{"compound": "InGa2As2Sb", "space_group": "P3m1", "method": "r2SCAN", "volume per atom [Å3/atom]": 27}
{"compound": "Pd₃Bi", "space_group": "Pmmn, orthorhombic", "system": "at the lattice parameters of Pd₃Sn", "method": "r2SCAN-L", "near-Fermi-level density of states (DOS, window half-width ≈ 0.2 eV) [states/eV per atom]": 0.547}